formula  space group  system  method  remark  result
reaction of adsorbed BH3 with adsorbed Cl to give adsorbed BH2 and adsorbed HCl on Ir(111) pre-covered with 7.8 Cl atoms per nm²  -  A = 1.03 nm²  RPBE//rev-vdW-DF2  not checked against measurements; the layer rearranges into a higher form than its reference, and a lower one may exist; an adsorbed state may be short-lived; the search may have missed a lower arrangement of the layer  ΔE of reaction with adsorbates at infinite separation -0.39 eV
hexagonal La2O3  -  Al_La-F_O associate, charge 0, spin 1/2, on the O site with 6 La at a mean 2.73 Å, about C1 symmetry, nucleus: La with 7 O at 2.41 to 2.97 Å, 3.76 Å from the atom with the most spin  hybrid DFT (HSE06)  the cell is far too small for this state; the isotropic part lacks core polarization  A_iso(¹³⁹La) 22.1 MHz; anisotropic ¹³⁹La hyperfine coupling constant b (A∥ = a + 2b) 9.04 MHz
alpha-Al2O3  -  Tc_Al, charge +2, spin 1, about C1 symmetry, nucleus: O with 1 Tc at 1.85 Å and 3 Al at 1.90 to 2.12 Å, 1.85 Å from the atom with the most spin  hybrid DFT (HSE06)  -  a_iso(¹⁷O) -0.20 MHz; anisotropic ¹⁷O hyperfine coupling constant b (A∥ = a + 2b) -7.11 MHz; ¹⁷O quadrupole coupling constant -2.61 MHz; asymmetry parameter η 0.48; spin density integrated over the atom's Voronoi cell 0.058 electrons; Np↑ − Np↓ in the atom's PAW sphere 0.025 electrons
Ge(100)(2×1) with two H atoms per dimer (one on each Ge)  -  etch step (*Ge)2GeCl2 → the surface without it + GeCl2(g) (GeCl2 leaving; once the site has reacted with 1 HCl), in-plane cell area of 1.28 nm²  r2SCAN+rVV10  its k-points omit Γ, so the gap may be too wide  vacuum-referenced highest occupied eigenvalue of the slab prior to the step -5.25 eV; lowest unoccupied orbital energy of the initial slab on the absolute vacuum scale -3.76 eV; highest occupied energy level of the slab relative to vacuum after the reaction step and removal of any gaseous product -5.07 eV; E_LUMO − E_vac of the slab (after the step, any gaseous product desorbed) -4.61 eV
alpha-quartz SiO2  -  N_O-S_O associate, lowest-energy configuration for each charge state  DFT (r2SCAN)  the supercell may bias an open shell's anisotropy; not checked against measurements  P_min (q = 0), lowest principal value of the elastic dipole tensor Pij (P > 0 for expansion) 2.0 eV; intermediate eigenvalue of the elastic dipole tensor in charge state 0 (positive for lattice expansion) 3.6 eV; largest principal value of the elastic dipole tensor in charge state 0 (positive for lattice expansion) 8.6 eV
non-crystalline HfO2 carrying 6.7 OH per nm² of surface  -  intact adsorbed GeCl4, θ = 0.84 nm⁻²  r2SCAN on r2SCAN+rVV10 geometries  one small patch, and a learned potential made the glass; at best metastable, as a reacted form is lower  vacuum level (VL) shift due to the adsorbate, referenced to the adsorbate-free surface 1.33 eV
trigonal Ni2Al3  P-3m1  Pt diffusing by the vacancy mechanism, replacing nickel, with a nickel-site vacancy as its partner  DFT (r2SCAN)  not checked against measurements  vacancy–solute binding energy, positive for attraction 0.12 eV
cubic ScAl  Pm-3m  S at a vacancy trap on the Sc sublattice, S coordinated by 7 Sc and 3 Al, one Al displaced from its site onto the Sc sublattice, vacancy formation energy included, S referenced to S2 gas and removed Sc to elemental Sc  DFT (r2SCAN)  not checked against measurements  energy of solution ΔE_sol (ZPE not included) -0.31 eV; ZPE-corrected solution energy -0.29 eV